Simulation summary

| Compound | Case | Theory | Energy relative to the unstrained cell [meV/atom] | Mean in-plane stress, positive in tension [GPa] |
|---|---|---|---|---|
| 10H-zinc monosulfide | +1.5% biaxial strain in (112̄0), no Poisson relaxation | DFT-LDA | 5.069 | 2.825 |